When the (100) surface plane of NiPdSi2 (Pmn21, orthorhombic) (8.5-Å-thick slab) is calculated with DFT (PBEsol), the electron work function is 4.82 eV.
We ran DFT (PBEsol) on the (001) surface plane of CsI3 (Pnma, orthorhombic) (10.1-Å-thick slab) and found that its IP is 5.92 eV.